[HSEsol] I7 In1 Pb1 Sn1 [No. 8]: calculated smallest direct gap = 2.087 eV